First-principles data

At the RPBE//r2SCAN+rVV10 level, the etch step *WCl5 + *Cl → WCl6(g) (the W is an adatom, and takes Cl from the terrace) on W(110) bearing 3.5 terrace Cl per nm² (1.13 nm² cell) (remark: not checked against measurements) shows a ΔEr for forming the separated products of 4.38 eV.
At the HSE06-D3(BJ)//r2SCAN+rVV10 with a ωB97M-V cluster correction level, the etch step (*Ge)GeF3 + HF(g) → *GeH + GeF4(g) (HF breaking the last Ge-Ge back bond; once the site has reacted with 2 HF) on H-Ge(100) surface (2×1, 1 H on each dimer atom) (1.28 nm² cell) (remark: not checked against measurements; may include the relief of strain in an etched pit) shows a ΣE(isolated products) − ΣE(isolated reactants) of 0.44 eV, an energy of the adsorbed products relative to the separated reactants of 0.59 eV and a desorption energy of the gas-phase product of -0.14 eV.